First-principles data

compound & symmetry & system & method & remark & result \\
\hline
ordered Zr₀.₅Ti₀.₅S₃ & - & freestanding sheet & HSE06 & doubtful: it includes the strain energy of another functional's geometry & alloy formation energy referenced to the corresponding TiS₃ and ZrS₃ sheets 17.76 meV/atom \\
tetragonal Ba₂NbTiO₆ & P4/mmm & - & optB88-vdW & - & density of states N(E) averaged over approximately E_F ± 0.4 eV 0.201 states/eV per atom \\